Simulation summary

- ScAlTa2O8 [P1]: DFT (PBEsol) mixing enthalpy with respect to P21 ScTaO$_{4}$ and P21 AlTaO$_{4}$ -5.583 meV/atom